Task: estimate the DFT-PBEsol result for monoclinic ordered Mg0.5Zn0.5O [Cm] (under biaxial strain of -1.6% in the (001) plane).
Answer: energy difference ΔE with respect to the unstrained lattice 3.579 meV per atom and avg. in-plane stress (+ = tension) -2.909 GPa

Q: What does PET-OMat-S (machine-learned potential) give for trigonal Hf2TiW3C2 [P3m1] (under biaxial strain of +0.75% in the (0001) plane)?
A: The energy difference ΔE with respect to the unstrained lattice is 1.844 meV per atom and the avg. in-plane stress (+ = tension) is 2.599 GPa.

Q: What does non-SCC DFTB (tight binding) give for tetragonal SiO2 [I41/amd] (uniaxial strain ε = -1% along [100])?
A: The energy difference ΔE with respect to the unstrained lattice is 0.665 meV per atom and the applied uniaxial stress (σ > 0 for tension) is -1.113 GPa.

Task: estimate the DFT (r2SCAN) result for monoclinic ordered Mg0.5Zn0.5MoO4 [P2] (+2.25% [010]/[001] shear strain).
Answer: energy difference ΔE with respect to the unstrained lattice 0.858 meV per atom and shear stress 1.149 GPa

Task: estimate the PET-OMat-S (machine-learned potential) result for tetragonal Ag2Li2TiS4 [I-42m] (+2% strain along the [001] axis, no transverse cell relaxation).
Answer: energy difference ΔE with respect to the unstrained lattice 1.319 meV per atom and applied uniaxial stress (σ > 0 for tension) 0.979 GPa

Task: estimate the DFT (LDA) result for wurtzite BP (+6.75% [1-100]/[11-20] shear strain).
Answer: energy difference ΔE with respect to the unstrained lattice 29.12 meV per atom and shear stress 12.15 GPa

Task: estimate the MACE-MPA-0 (machine-learned potential) result for tetragonal YMn2Co2 [I4/mmm] (under biaxial strain of +0.5% in the (110) plane).
Answer: energy difference ΔE with respect to the unstrained lattice 0.410 meV per atom and avg. in-plane stress (+ = tension) 0.851 GPa

Task: estimate the DFT-PBEsol result for LiNbO3-type ZnTiO3 [R3c] (uniaxial strain ε = +1.2% along [0001]).
Answer: energy difference ΔE with respect to the unstrained lattice 0.742 meV per atom and applied uniaxial stress (σ > 0 for tension) 2.339 GPa

Task: estimate the DFT-PBEsol result for monoclinic Cu2HgSnS3Te [Cm] (+1.8% [001]/[010] shear strain).
Answer: energy difference ΔE with respect to the unstrained lattice 0.564 meV per atom and shear stress 0.441 GPa

Q: What does PET-OMat-S (machine-learned potential) give for trigonal Zn6STe5 [P3m1] (+3% (10-10) biaxial strain, out-of-plane dimension fixed)?
A: The energy difference ΔE with respect to the unstrained lattice is 15.56 meV per atom and the avg. in-plane stress (+ = tension) is 2.772 GPa.

Task: estimate the DFT-PBEsol result for rhombohedral FeZnPb2O6 [R3] (uniaxial strain ε = +3% along [0001]) (remark: doubtful).
Answer: energy difference ΔE with respect to the unstrained lattice 3.873 meV per atom and applied uniaxial stress (σ > 0 for tension) 3.571 GPa

Task: estimate the MACE-MPA-0 (machine-learned potential) result for FeSi2 [Fm-3m] (+1.5% biaxial strain in the (111) plane).
Answer: energy difference ΔE with respect to the unstrained lattice 3.802 meV per atom and avg. in-plane stress (+ = tension) 3.142 GPa

Q: What does PET-OMat-S (machine-learned potential) give for TiAl3-type Pd3In (uniaxial strain ε = +1.5% along [100])?
A: The energy difference ΔE with respect to the unstrained lattice is 1.060 meV per atom and the applied uniaxial stress (σ > 0 for tension) is 1.384 GPa.

Task: estimate the PET-MAD-S 1.6 (machine-learned potential) result for HfV3O6 [R-3] (-1.6% biaxial strain in the (0001) plane).
Answer: energy difference ΔE with respect to the unstrained lattice 5.261 meV per atom and avg. in-plane stress (+ = tension) -4.341 GPa

Task: estimate the SevenNet-l3i5 (machine-learned potential) result for rhombohedral VZrCN [R3m] (+1% strain along the [0001] axis, no transverse cell relaxation).
Answer: energy difference ΔE with respect to the unstrained lattice 1.637 meV per atom and applied uniaxial stress (σ > 0 for tension) 4.851 GPa

Task: estimate the DFT-PBEsol result for trigonal Pd2AuAgSn4 [P-3m1] (+1.5% strain along the [0001] axis, no transverse cell relaxation) (remark: doubtful).
Answer: energy difference ΔE with respect to the unstrained lattice 1.851 meV per atom